Within r2SCAN+rVV10, MoO2Cl2 adsorbed on a full inhibitor layer of dichlorodimethylsilane (bound by SiMe2Cl2 + H* → SiC2H6Cl* + HCl; 2.8 per nm²), less one molecule per cell, on amorphous SiO2 with 4.1 OH/nm² (1.45 nm² of surface per supercell) (remark: one patch of a glass that a learned potential made; the slab has a lower form) is found to have a shortest distance from the molecule's Mo to the surface's O of 2.32 Å, a height of the precursor's Mo above the undisturbed layer's top heavy atom of -1.3 Å and a net Bader charge of the adsorbed molecule of -0.08 e.